Within MACE-MPA-0+D3(BJ) (machine-learned potential), a neutral Va_Mg center (site 1 of 4) in magnesium monosulfide in P63mc (Mg-rich case, periodic cell with 48 atoms) is found to have a formation energy E_f of 6.05 eV.

the CuPt-ordered GaAlAs2 (11-20) surface (16.1-Å-thick slab) was studied in MS2, where its E_vac − E_VBM equals 5.37 eV.

Within RPBE, the (100) surface of C11b Cr2Al in I4/mmm (7.3 Å film) (remark: doubtful: it includes the strain energy of another functional's geometry) is found to have a surface energy per unit area of 2.66 J/m².

Within PBEsol, the CuPt-ordered Ga2AsSb (11-20) surface in R3m (4.2-Å-thick slab) is found to have a surface energy per unit area of 0.47 J/m².

The (110) surface of MgTe in Fm-3m (4.2 Å film) was studied in PBEsol, where its E_vac − E_VBM equals 4.91 eV.

the chalcopyrite copper aluminum selenide (110) surface (10.0-Å-thick slab) was studied in LDA (remark: doubtful: it includes the strain energy of another functional's geometry), where its surface energy per unit area equals 0.56 J/m².

Within GLLB-SC, MgZnTe2 in P-4m2 is found to have an electron effective mass m* of 0.16 m_e.

MnZnAl4Te8 in P1 was studied in LDA, where its largest single-site spin moment (m_max) equals 4.416 Bohr magnetons.

Within r2SCAN, Ba3Sr in Fm-3m is found to have a compression modulus of 9 GPa.

An atomically thin sheet of NbW3S5Se3 in Cm (2-layer stack) was studied in r2SCAN (remark: doubtful), where its work function equals 5.68 eV.

Within MACE-MPA-0 (machine-learned potential), Ba2SrHf2TiO9 in Cmmm is found to have a cell volume per atom of 14.0 Å³ per atom.

Within PBE, the Nb2WMo2 (0001) surface in R-3m (13.8-Å-thick slab) is found to have an electronic density of states near the Fermi level (within about 0.2 eV) of 0.777 states/eV per atom.

the SrMg2Bi2 (11-20) surface in P-3m1 (9.6-Å-thick slab) was studied in PET-MAD-S 1.6+D3(BJ) (machine-learned potential), where its surface energy per unit area equals 0.73 J/m².

Within PBE, CsKBr2 in R-3m is found to have a lowest zone-center optical phonon frequency (negative if imaginary) of 55.20 1/cm and an average electronic part of the relative permittivity of 2.520.

The (100) surface of CoNi2Si6 in Immm (5.7 Å film) was studied in PBEsol, where its mean nearest-neighbour (NN) spacing equals 2.295 Å, its film thickness (nucleus to nucleus) equals 3.838 Å and its shortest nearest-neighbor distance equals 2.264 Å.

Within HSE06@PBE, a sheet of Sn3MgO4 (remark: doubtful) is found to have an E_vac − E_VBM of 5.40 eV.